Computed values

## freestanding (100)-oriented HfO₂ thin film 6 cation layers thick, cut from the ferroelectric orthorhombic Pca2_1 phase, c as the polar axis, biaxial strain of -1.5%, no adsorbates
r²SCAN+rVV10 results
remark: not checked against measurements
mean bond length in cation layer 1 (counted from the surface, mean of both faces): 2.035 Å
mean bond length in cation layer 2 (counted from the surface, mean of both faces): 2.100 Å
mean bond length in cation layer 3 (counted from the surface, mean of both faces): 2.112 Å

## t-Hf₀.₅Zr₀.₅O₂ (101) slab in vacuum (P42/nmc, 5 cation layers), indices based on a 3.6 × 3.6 × 5.2 Å unit cell, layered Hf/Zr ordering, 3 adsorbed H₂O per face, 45 Å² surface cell
r²SCAN+rVV10 results
remark: not checked against measurements; it may have no barrier to the lower form; sensitive to the arrangement of H; only metastable
mean bond length in cation layer 1 (counted from the face with the higher vacuum level): 2.112 Å
mean bond length in cation layer 2 (counted from the face with the higher vacuum level): 2.132 Å
mean bond length in cation layer 3 (counted from the face with the higher vacuum level): 2.141 Å
mean bond length in cation layer 4 (counted from the face with the higher vacuum level): 2.134 Å
mean bond length in cation layer 5 (counted from the face with the higher vacuum level): 2.113 Å

## antipolar Pbca ZrO₂ (001) slab in vacuum (6 cation layers), indexing cell 10.1 × 5.3 × 5.1 Å, biaxial strain: +3%, adsorbates: none
r²SCAN+rVV10 results
remark: not checked against measurements
mean bond length in cation layer 1 (counted from the surface, mean of both faces): 2.048 Å
mean bond length in cation layer 2 (counted from the surface, mean of both faces): 2.163 Å
mean bond length in cation layer 3 (counted from the surface, mean of both faces): 2.176 Å